Calculated properties

crystal	symmetry	method	isochoric specific heat at 298 K [J/(g K)]
Rb2AgF5 (rubidium silver fluoride)	No. 123	r²SCAN	0.486